## Cd-doped wurtzite ZnO with Cd on 25% of cation sites, (0001) film at +3% biaxial strain, one quasi-random Zn36Cd12O48 cell
PBEsol results
remark: not checked against measurements; the gap is narrow, which makes responses unsure
kt²: 18.8 %